First-principles data

S1 Se1 W1 (space group P-3m1), two-dimensional structure, 1 layer thick / DFT-r2SCAN (remark: doubtful) / ionisation energy: 6.01 eV
V3GeN (space group Cmcm), (110) surface, 5.7 Å film / DFT-PBEsol / DOS near EF (about ±0.2 eV): 0.849 states/eV per atom
C1 Ge3 (space group P2/m), neutral C_i defect, 32 atoms per supercell / DFT-PBE / DOS near EF (about ±0.4 eV): 0.233 states/eV per atom
A15 Nb3Ga, neutral V_Nb defect, 32 atoms per supercell / DFT-PBE / DOS near EF (about ±0.4 eV): 1.147 states/eV per atom